First-principles data

- Mg3Mn2Ge2Te7 (space group P3m1), (11-22) surface: r²SCAN surface energy 0.35 J/m²
- ZnGeSb2(021) (space group P21/c): r2SCAN+rVV10 (remark: perhaps lowered by a distortion) surface energy 0.43 J/m²
- ordered Ba0.25Sr0.75AgBi(51-1) (space group C2/m): r2SCAN+rVV10 surface energy 0.69 J/m²
- FeCo2Zn (space group Fm-3m), (311) surface: r²SCAN surface energy 2.19 J/m²
- MoMn2F7(110) (space group C2): r²SCAN (remark: may be polar) surface energy 0.62 J/m²
- AlZn2YSe5(01-12) (space group R3m): r2SCAN+rVV10 surface energy 0.54 J/m²
- GaZnMn2(100) (space group I4/mmm): r²SCAN surface energy 1.39 J/m²
- RuCo4La(130) (space group Cmmm): PBEsol surface energy 1.94 J/m²
- CdSr2O2I2(010) (space group P21/c): r2SCAN+rVV10 surface energy 0.54 J/m²
- SrO2 (space group P63/mmc), (11-23) surface: r²SCAN (remark: perhaps lowered by a distortion) surface energy 0.46 J/m²
- Li3WO5H(100) (space group P-1): r²SCAN surface energy 0.46 J/m²
- Sn2AuCu5(201) (space group Pmm2): r²SCAN surface energy 0.86 J/m²
- chalcopyrite GaAgS2(110): r²SCAN surface energy 0.46 J/m²
- TaNb4Mn4P4 (space group I4/m), (310) surface: r²SCAN surface energy 2.21 J/m²
- CuCoSe2 (space group P-42m), (100) surface: r²SCAN surface energy 0.49 J/m²
- BiFe3Ta3Sb2(10-11) (space group P3m1), treated as non-magnetic: PBEsol (remark: may be polar) surface energy 2.15 J/m²
- ThMnN3(210) (space group Pm-3m): PBEsol (remark: perhaps lowered by a distortion) surface energy 0.78 J/m²
- Ti3Sc2Sb2S12(112) (space group C2/m): r2SCAN+rVV10 surface energy 0.50 J/m²
- Ag3CuTeS (space group P21), (010) surface: r2SCAN+rVV10 surface energy 0.33 J/m²
- Bi2Ba6O11(201) (space group P1): r²SCAN (remark: may be polar) surface energy 0.78 J/m²
- Zn4Mg4CaP6(0001) (space group P-3m1): r²SCAN surface energy 0.57 J/m²
- Cu2ZnSiSeS3 (space group Cm), (001) surface: r²SCAN (remark: may be polar) surface energy 1.17 J/m²
- GaNi6Co(113) (space group P4/mmm): r²SCAN surface energy 2.13 J/m²
- TiCoN2(01-12) (space group P3m1): r²SCAN surface energy 1.55 J/m²
- ordered Cs0.25K0.5Li0.25Ge0.75Si0.25(001) (space group Pnma): r²SCAN surface energy 0.24 J/m²
- FeNbGe(101) (space group Pnma): r²SCAN surface energy 2.28 J/m²
- LiBaSr2Sc2GaAs2O5 (space group Cmme), (151) surface: r²SCAN (remark: may be polar) surface energy 1.04 J/m²
- Zr2TaTc2C3 (space group I4/mmm), (110) surface: r²SCAN surface energy 1.84 J/m²
- HgPt(0001) (space group P6/mmm): r²SCAN surface energy 0.90 J/m²
- Na2Se2O7(012) (space group P-1): r²SCAN surface energy 0.27 J/m²
- ZrTiVCrGe2 (space group P21/m), (101) surface: r²SCAN surface energy 1.88 J/m²
- Be4LiP3(001) (space group I-4m2): r²SCAN surface energy 0.38 J/m²